rev-vdW-DF2 gives the band of the Si-O stretch of O bonded to Hf and Si (mixed with the bend of OH bonded to Hf and Si; Si-O stretch of OH bonded to Si; the lower in wavenumber of 2 such; one mode per cell) at the reacting site before the step O-H* + (O)2HfCl2* → (O)3HfCl* + HCl (earlier: HfCl4 binds at O-H and loses Cl as HCl, then the grafted group loses Cl as HCl to another O-H) on amorphous SiO2 with 4.1 OH per nm² (1.5 nm² cell) (remark: one small patch, and a learned potential made the glass) an average bond length for the stretching mode of 1.616 angstrom.